First-principles data

Within mBJ, w-aluminum nitride is found to have a computed energy band gap of 5.51 eV. Experiment gives it a band gap of 6.2 eV (2H, 300 K).